DFT results

We ran DD-PBE0 on HSE06 geometries on Fe incorporated on the Zn sublattice in wurtzite ZnO [P6<sub>3</sub>mc, #186] (charge +1, spin 5/2, about C3v symmetry, nucleus: O with 4 Zn at 1.96 to 2.00 Å, 3.21 Å from the atom with the most spin) and found that its isotropic hyperfine parameter a for ¹⁷O is 0.49 MHz, its ¹⁷O dipolar hyperfine coupling T (A∥ = a<sub>iso</sub> + 2T) is -0.26 MHz, its C<sub>Q</sub>(¹⁷O) is 0.20 MHz and its atomic spin population (Voronoi partitioning) is -0.001 electrons.
We ran r2SCAN+rVV10 on a wurtzite-phase Al<sub>0.75</sub>Y<sub>0.25</sub>N (0001) layer between two grounded N-terminated TaN (111) contacts (film thickness 8 cation planes, less abundant cation ordered in zigzag chains, rock-salt-structured TaN strained in-plane to match the film, atomically sharp interfaces, single-domain state) (remark: not checked against measurements) and found that its minimum principal strain of the electrode matched to the film (tensile positive) is 3.7 % and its principal strain ε<sub>max</sub> of the electrode constrained to the film lattice (negative if compressive) is 7.8 %.
We ran r²SCAN on CdTe [F-43m, #216] (under (111)[1-10] shear, all other stress components relaxed) and found that its Cauchy shear stress τ under 21% shear deformation is 1.74 GPa, its Cauchy shear stress τ under 24.5% shear deformation is 1.88 GPa, its Cauchy shear stress τ under 28% shear deformation is 2.00 GPa, its Cauchy shear stress τ under 31.5% shear deformation is 2.09 GPa, its Cauchy shear stress τ under 35% shear deformation is 2.16 GPa and its Cauchy shear stress τ under 38.5% shear deformation is 2.19 GPa.
We ran PBEsol on rescaled r2SCAN geometries on an extra O atom in amorphous TaC (in one cell, at the highest saddle of the easiest endless path, with nearby atoms Ta 1.95, Ta 1.96, Ta 1.99 Å away, without zero-point energy) (remark: not checked against measurements; for H in metallic glasses such barriers are mostly above the measured ones; a learned potential made the glass) and found that its energy barrier to permeation per permeating atom measured from gas-phase O<sub>2</sub> (S = 1) is -0.09 eV.
We ran r²SCAN on a Ga atom (bonded to 4 O at 1.81 to 1.93 Å) in low-density amorphous InGaZnO<sub>4</sub> (4.75 g/cm³) (quenched sample no. 1, free of defects) (remark: such values missed their lab check; a learned potential made the glass) and found that its NQCC C_Q for Ga-71 is 18.0 MHz and its electric field gradient asymmetry parameter is 0.82.
We ran RPBE//rev-vdW-DF2 on an adlayer of SiH on Co/Si-terminated CoSi2(110) (1.21 nm² cell) (remark: not checked against measurements) and found that its mean formation energy per adsorbate at 0.8 per nm², against SiH<sub>4</sub>(g) and H<sub>2</sub>(g) is -0.63 eV, its mean formation energy per adsorbate at 2.5 per nm², against SiH<sub>4</sub>(g) and H<sub>2</sub>(g) is -0.53 eV, its mean formation energy per adsorbate at 4.9 per nm², against SiH<sub>4</sub>(g) and H<sub>2</sub>(g) is -0.51 eV, its mean formation energy per adsorbate at 7.4 per nm², against SiH<sub>4</sub>(g) and H<sub>2</sub>(g) is -0.49 eV, its mean formation energy per adsorbate at 9.9 per nm², against SiH<sub>4</sub>(g) and H<sub>2</sub>(g) is -0.42 eV and its mean formation energy per adsorbate at 10.7 per nm², against SiH<sub>4</sub>(g) and H<sub>2</sub>(g) is -0.35 eV.
We ran LAK on Y<sub>6</sub>Pt<sub>13</sub>Ga<sub>4</sub> [Im-3m, #229] (r2SCAN-relaxed structure) and found that its average Fermi velocity is 4.63 ×10⁵ m/s.
We ran PBEsol on HSE06 geometries on C on Si's site next to interstitial Cu in alpha-quartz SiO2 [P3221] (charge 0, spin 1/2, about C2 symmetry, nucleus: Si with 4 O at 1.58 to 1.63 Å, 3.09 Å from the atom with the most spin, mean of 2 alike) (remark: the isotropic part lacks core polarization) and found that its A<sub>iso</sub>(²⁹Si) is 1.46 MHz and its anisotropic ²⁹Si hyperfine constant b (A∥ = a + 2b) is -0.94 MHz.